Simulation summary

Crystal & Symmetry & Method & Mean Sn–neighbor distance (5 nearest neighbors) [Å] \\
\hline
TiSnP2N6 & Imm2 & PBE & 2.094 \\
Pb4Hf2TiSnO12 & Imm2 & PBE & 2.083 \\